DFT results

Task: estimate the r2SCAN result for MgZn5O6 (C2/m).
Answer: modulus of rigidity (G) 81 GPa and elastic modulus (E) 212 GPa

Q: What does r2SCAN+rVV10 give for BiSc₄Te₃ (#139)?
A: The modulus of rigidity (G) is 36 GPa and the elastic modulus (E) is 92 GPa.

Task: estimate the r2SCAN result for SrCa₃Ni₁₃ (#160).
Answer: modulus of rigidity (G) 49 GPa and elastic modulus (E) 128 GPa

Task: estimate the r2SCAN result for KY₂Th₆Al₁₄Te₂ (#187).
Answer: modulus of rigidity (G) 44 GPa and elastic modulus (E) 109 GPa

Q: What does r2SCAN give for Zr₃O₂ (#167)?
A: The modulus of rigidity (G) is 109 GPa and the elastic modulus (E) is 274 GPa.

Q: What does r2SCAN give for RuPdCu (R-3m)?
A: The modulus of rigidity (G) is 90 GPa and the elastic modulus (E) is 237 GPa.

Q: What does r2SCAN give for 1T-tantalum(IV) selenide?
A: The modulus of rigidity (G) is 22 GPa and the elastic modulus (E) is 53 GPa.

Q: What does r2SCAN give for iridium diboride (#59)?
A: The modulus of rigidity (G) is 107 GPa and the elastic modulus (E) is 286 GPa.

Task: estimate the r2SCAN result for Ca8Cd7As6Se6 (Cm).
Answer: modulus of rigidity (G) 30 GPa and elastic modulus (E) 77 GPa

Task: estimate the r2SCAN result for CaHf₃N₅ (#63).
Answer: modulus of rigidity (G) 95 GPa and elastic modulus (E) 243 GPa

Q: What does r2SCAN+D4 give for BiCu₂SbS₄ (#26)?
A: The modulus of rigidity (G) is 29 GPa and the elastic modulus (E) is 74 GPa.

Task: estimate the r2SCAN+rVV10 result for RbY21Ni14Si14Cl14 (R-3).
Answer: modulus of rigidity (G) 16 GPa and elastic modulus (E) 38 GPa

Q: What does r2SCAN give for HfPt5Al2 (I4/mmm)?
A: The modulus of rigidity (G) is 96 GPa and the elastic modulus (E) is 253 GPa.

Task: estimate the r2SCAN result for Ca8Hf3GeO16 (P21/m).
Answer: modulus of rigidity (G) 70 GPa and elastic modulus (E) 174 GPa

Q: What does r2SCAN give for Sc₂Zr₂GeS₈ (#12)?
A: The modulus of rigidity (G) is 30 GPa and the elastic modulus (E) is 72 GPa.

Q: What does r2SCAN+U give for Cr4Mo2O9 (P-3c1)?
A: The modulus of rigidity (G) is 100 GPa and the elastic modulus (E) is 261 GPa.